LAK on r2SCAN geometries gives a Ga atom (neighbours O at 1.82, 1.84 and 1.86 Å; H at 1.60 Å; nearest metal Ga at 3.09 Å; 1.6 Å from the defect) at an O vacancy holding one H (charge +1; as H on metal; the missing O was bonded to 2 In and 1 Ga; nearest metals Ga at 1.8 Å, In at 2.3 Å, In at 2.4 Å, Ga at 3.3 Å and In at 3.4 Å) in low-density a-InGaZnO4 model with ρ = 5.24 g·cm⁻³ (remark: such values missed their lab check; a learned potential made the glass) a ⁷¹Ga quadrupole coupling C_Q (eQV_zz/h) of 15.1 MHz and a quadrupolar asymmetry of 0.86.